First-principles data

| compound | system | functional | remark | result |
|---|---|---|---|---|
| elementary step SiCl3N(C(CH3)(NCH3))(CH3)* → SiCl3* + Me-amd* on CoSi(100) with mixed Co/Si termination | Me-amd: N,N'-dimethylacetamidinate | harmonic transition-state theory on optB88-vdW//rev-vdW-DF2 | the same calculation in rev-vdW-DF2 missed its lab check on barriers; a lower, chelated state may have been missed; DFT didn't follow the whole path | log10 k_fwd (s⁻¹) at 200 °C 9.4; log10 k_fwd (s⁻¹) at 300 °C 9.9; log10 k_fwd (s⁻¹) at 400 °C 10.2 |
| elementary step *WOCl4 + *BH2 → *WOCl3 + *BH2Cl on the W(110) surface | - | harmonic transition-state theory on r2SCAN+rVV10//rev-vdW-DF2 | the same calculation in rev-vdW-DF2 missed its lab check on barriers; only an estimate, as no saddle converged; further bonds break past the saddle | log10(kf/s⁻¹) at 200 °C, per site at unit coverages 6.2; log10(kf/s⁻¹) at 300 °C, per site at unit coverages 7.3; log10(kf/s⁻¹) at 400 °C, per site at unit coverages 8.1; log10 kb (s⁻¹ per site, unit coverages) at 300 °C 5.7 |
| the reaction CH3C(CH2)CH3* → CH3C(CH)CH3* + H* on Si-terminated hexagonal MoSi2(10-11) | - | harmonic transition-state theory on r2SCAN+rVV10//rev-vdW-DF2 | the same calculation in rev-vdW-DF2 missed its lab check on barriers | log10 k_fwd (s⁻¹) at 200 °C 5.9; log10 k_fwd (s⁻¹) at 300 °C 7.1; log10 k_fwd (s⁻¹) at 400 °C 7.9; log10 kb (s⁻¹ per site, unit coverages) at 300 °C 7.2; log10 of the reactive sticking coefficient at 300 °C 0.0 |
| CH4* decomposition into CH3* and H* on rhodium (111) precovered with 7.9 CH3 nm⁻² | periodic surface cell of 1.01 square nanometres | harmonic transition-state theory on r2SCAN+rVV10//rev-vdW-DF2 | the same calculation in rev-vdW-DF2 missed its lab check on clean surfaces' barriers; the barrier may be too high, as the path starts above the reactants' lowest state; the layer rearranges into a higher form than its reference, and a lower one may exist; the search may have missed a lower arrangement of the layer; the slab's lower magnetic state isn't used | log10 k_fwd (s⁻¹) at 200 °C -5.4; log10 k_fwd (s⁻¹) at 300 °C -2.8; log10 k_fwd (s⁻¹) at 400 °C -1.0; log10 of the reactive sticking probability at 300 °C, assuming no blocking by the layer -14.4 |
| the reaction Ru(PhEt)(chd)* + O* → Ru(PhEt)* + cyclo[CH(O)CH2CH2CHCHCH]* on Ru(10-15) | PhEt: ethylbenzene, chd: 1,3-cyclohexadiene | harmonic transition-state theory on rev-vdW-DF2 | this method missed its lab check on barriers; a bond is so stretched that an adsorbate may be little more than its pieces; the barrier may be far too high, as the path may not begin at the reactant's lowest pose; the path may not begin at the reactant's pose; DFT didn't follow the whole path | log10(kf/s⁻¹) at 200 °C, per site at unit coverages -22.1; log10(kf/s⁻¹) at 300 °C, per site at unit coverages -16.0; log10(kf/s⁻¹) at 400 °C, per site at unit coverages -11.7 |
| surface reaction AlHBr2_ads → AlHBr_ads + Br_ads on single-crystal Mo(110) | - | harmonic transition-state theory on RPBE//rev-vdW-DF2 | the saddle is mainly another motion than the bond's breaking | log10 k_fwd (s⁻¹) at 200 °C 11.5; log10 k_fwd (s⁻¹) at 300 °C 11.6; log10 k_fwd (s⁻¹) at 400 °C 11.7; log10 of the reactive sticking coefficient at 300 °C 0.0 |
| the reaction (Cp)* → cyclo[CCHCHCHCH]* + H* on N/Ti-terminated TiN(100) | - | harmonic transition-state theory on r2SCAN+rVV10//rev-vdW-DF2 | the same calculation in rev-vdW-DF2 missed its lab check on barriers | log10 k_fwd (s⁻¹) at 200 °C -9.5; log10 k_fwd (s⁻¹) at 300 °C -5.7; log10 k_fwd (s⁻¹) at 400 °C -3.1; log10 kb (s⁻¹ per site, unit coverages) at 300 °C 6.4 |
| reaction cyclo[CH(SiCl)CHCHCHCH]* → (Cp)* + SiCl* on Si-terminated Mo3Si(110) | - | harmonic transition-state theory on rev-vdW-DF2 | this method missed its lab check on barriers; the barrier may be far too high, as the path may not begin at the reactant's lowest pose | log10 k_fwd (s⁻¹) at 200 °C 5.7; log10 k_fwd (s⁻¹) at 300 °C 7.2; log10 k_fwd (s⁻¹) at 400 °C 8.2; log10 kb (s⁻¹ per site, unit coverages) at 300 °C 7.1 |
| *MoO(NH) → *Mo(OH)N on β-Mo2N(001) (Mo/N termination) | - | harmonic transition-state theory on RPBE//rev-vdW-DF2 | - | log10 k_fwd (s⁻¹) at 200 °C -14.5; log10 k_fwd (s⁻¹) at 300 °C -9.6; log10 k_fwd (s⁻¹) at 400 °C -6.2; base-10 logarithm of the reverse reaction rate constant in s⁻¹ at 300 °C -3.2 |
| the reaction AlH3Cl* → AlH3* + Cl* on Al/Sc-terminated Al3Sc(111) | - | harmonic transition-state theory on rev-vdW-DF2 | this method missed its lab check on barriers | log10 k_fwd (s⁻¹) at 200 °C 9.5; log10 k_fwd (s⁻¹) at 300 °C 10.0; log10 k_fwd (s⁻¹) at 400 °C 10.3; log10 kb (s⁻¹ per site, unit coverages) at 300 °C 6.3 |
| dissociation AlF* → Al* + F* on Al/Ir-terminated IrAl(110) | - | harmonic transition-state theory on r2SCAN+rVV10//rev-vdW-DF2 | the same calculation in rev-vdW-DF2 missed its lab check on barriers | log10 k_fwd (s⁻¹) at 200 °C -7.7; log10 k_fwd (s⁻¹) at 300 °C -4.2; log10 k_fwd (s⁻¹) at 400 °C -1.8; log10 kb (s⁻¹ per site, unit coverages) at 300 °C 11.7; log10 of the reactive sticking coefficient at 300 °C 0.0 |
| the reaction C2H2* → CHC* + H* on Si-terminated IrSi(011) (axes b < a < c) | - | harmonic transition-state theory on optB88-vdW//rev-vdW-DF2 | the same calculation in rev-vdW-DF2 missed its lab check on barriers | log10 k_fwd (s⁻¹) at 200 °C 1.4; log10 k_fwd (s⁻¹) at 300 °C 3.6; log10 k_fwd (s⁻¹) at 400 °C 5.1; log10 kb (s⁻¹ per site, unit coverages) at 300 °C 8.6; log10 of the reactive sticking coefficient at 300 °C 0.0 |
| surface reaction CF3CO_ads → CF2CO_ads + F_ads on single-crystal Ir(211) | - | harmonic transition-state theory on r2SCAN+rVV10//rev-vdW-DF2 | the same calculation in rev-vdW-DF2 missed its lab check on barriers | log10 k_fwd (s⁻¹) at 200 °C 0.5; log10 k_fwd (s⁻¹) at 300 °C 2.8; log10 k_fwd (s⁻¹) at 400 °C 4.3; log10 kb (s⁻¹ per site, unit coverages) at 300 °C -0.6 |
| SiClOCH(CH2N(CH3)2)(CH3)_ad → SiOCH(CH2N(CH3)2)(CH3)_ad + Cl_ad on NiSi2(111) (Si termination) | - | harmonic transition-state theory on rev-vdW-DF2 | this method missed its lab check on barriers | log10 k_fwd (s⁻¹) at 200 °C 10.2; log10 k_fwd (s⁻¹) at 300 °C 10.7; log10 k_fwd (s⁻¹) at 400 °C 11.1; log10 kb (s⁻¹ per site, unit coverages) at 300 °C 8.6 |
| the reaction AlH(dmap)* → Al(dmap)* + H* on Cu(111) | dmap: 1-dimethylamino-2-propoxide | harmonic transition-state theory on optB88-vdW//rev-vdW-DF2 | the same calculation in rev-vdW-DF2 missed its lab check on barriers | log10 k_fwd (s⁻¹) at 200 °C 12.7; log10 k_fwd (s⁻¹) at 300 °C 12.8; log10 k_fwd (s⁻¹) at 400 °C 12.9; log10 kb (s⁻¹ per site, unit coverages) at 300 °C 11.7 |
| reaction Pt(MeCp)* + H* → Pt* + MeCpH* on Pt(111) | MeCpH: 1-methylcyclopentadiene | harmonic transition-state theory on RPBE//rev-vdW-DF2 | - | log10(kf/s⁻¹) at 200 °C, per site at unit coverages -10.0; log10(kf/s⁻¹) at 300 °C, per site at unit coverages -6.3; log10(kf/s⁻¹) at 400 °C, per site at unit coverages -3.8; log10 kb (s⁻¹ per site, unit coverages) at 300 °C 5.0 |